Simulation summary

[r2SCAN+rVV10] HgInSI [P3m1]: theoretical minimum direct band gap = 1.08 eV, bandgap calculated with spin–orbit coupling (SOC) = 0.84 eV
[HSE06] Cs3AcV2O8 [P-3m1]: theoretical minimum direct band gap = 5.14 eV, bandgap calculated with spin–orbit coupling (SOC) = 5.05 eV, theoretical Eg^dir (with SOC) = 5.05 eV
[HSE06] orthorhombic Nb₁₄AgO₃₆ [Immm, no. 71]: theoretical minimum direct band gap = 0.49 eV
[HSE06] monoclinic PdCdK₂O₄ [P2/m, no. 10]: theoretical minimum direct band gap = 2.09 eV, bandgap calculated with spin–orbit coupling (SOC) = 1.61 eV
[HSE06] monoclinic RbCsGeOS₂ [C2/m, no. 12]: theoretical minimum direct band gap = 4.11 eV, bandgap calculated with spin–orbit coupling (SOC) = 4.07 eV
[HSE06] RbLiHfSe3 [Cmcm]: theoretical minimum direct band gap = 1.96 eV, bandgap calculated with spin–orbit coupling (SOC) = 1.76 eV, theoretical Eg^dir (with SOC) = 1.85 eV
[r2SCAN] rhombohedral InCuS₂ [R3m, no. 160]: theoretical minimum direct band gap = 0.50 eV [experimental value: InCuS2 (I-42d): band gap = 1.53 eV (bulk)]
[HSE06] monoclinic Sn₂PbSrBr₈ [P2/m, no. 10]: theoretical minimum direct band gap = 3.17 eV, bandgap calculated with spin–orbit coupling (SOC) = 2.62 eV, theoretical Eg^dir (with SOC) = 2.82 eV
[HSE06] monoclinic TcI₄ [P2/c, no. 13]: theoretical minimum direct band gap = 1.45 eV
[HSE06] rhombohedral Li₂ZnC₂O₆ [R3̄, no. 148]: theoretical minimum direct band gap = 6.60 eV, bandgap calculated with spin–orbit coupling (SOC) = 5.75 eV
[HSE06] Na6Mn2V4O15 [P2/c]: theoretical minimum direct band gap = 3.09 eV
[HSE06] cubic RhZnBa₂O₆ [Fm3̄m, no. 225]: theoretical minimum direct band gap = 1.19 eV